First-principles data

Q: What does r²SCAN+rVV10//rev-vdW-DF2 give for Al(dmap)I2 adsorbed on Al-terminated NiAl(100) (dmap: 1-dimethylamino-2-propoxide) (remark: the same calculation in rev-vdW-DF2 missed its lab check; some starts fell apart, so it may be short-lived)?
A: The E_ads (negative if bound) is -3.08 eV and the formation energy relative to Al(s), CH4(g), H2O(g), NH3(g), HI(g) and H2(g) is -1.97 eV.

Q: What does HSE06-D3(BJ)//r²SCAN+rVV10 give for the ligand transfer F* + SiCl(CH3)3 → Cl* + SiF(CH3)3, which hands Cl to a top Si atom (originally bonded to 3 N and 1 F) on β-Si3N4(0001) facet functionalized with F at 6.0/nm² and NH at 6.0/nm² (1.50 nm² surface cell) (remark: not checked against measurements)?
A: The pre-reaction adsorption energy, negative for a bound state is -0.52 eV, the reaction energy at infinite separation of both reactants and products is 0.18 eV, the reaction energy to the adsorbed products, referenced to the separated reactants, excluding desorption is -0.42 eV and the product desorption energy is 0.60 eV.

Task: estimate the RPBE ΔSCF on r²SCAN+rVV10 geometries result for a surface W atom (bonded to 10 W, and to O of the adsorbate; 0.2 Å above the adsorbate-free surface's top heavy atom) beside intact adsorbed benzaldehyde on bare W(110) (coverage 0.88 per nm²) (remark: its lab check passed, but had no case like this).
Answer: W 4f7/2 core-level binding energy relative to EF (calibrated against one experimental peak) 31.67 eV and W 4f7/2 chemical shift referenced to the substrate's own W 4f7/2 line 0.28 eV

Task: estimate the r2SCAN meta-GGA result for a Mn atom occupying a Ga lattice site neighboring a B atom occupying a Ga lattice site in hexagonal gallium nitride (charge -1, C1 symmetry, atom: the defect's B, with 4 N as neighbours).
Answer: Einstein frequency along the stiffest axis (all other atoms fixed) 694 cm⁻¹, ν̃_E (intermediate-stiffness axis, all other atoms fixed) 600 cm⁻¹ and lowest principal Einstein frequency of the atom with the rest of the lattice held fixed 582 cm⁻¹